Calculated properties

## KBa4Sb3O in #140
r²SCAN+rVV10 shifted to the HSE06 gap results
refractive index at 589 nm (E ⊥ c): 3.26
RI at 589 nm (along c): 3.10

## SrGeWO6 in #149
r²SCAN results
bulk modulus B_0: 110 GPa

## ScTiCu4GaAl in #123
r²SCAN results
volume-normalised absorption cross-section of a small spherical particle in water over 400–700 nm: 14 μm²/μm³
volume-normalised absorption cross-section of a small spherical particle in water over 700–1350 nm: 6.5 μm²/μm³

## Pb3CdF8 in #221
r²SCAN results
V/N: 16.1 A^3/atom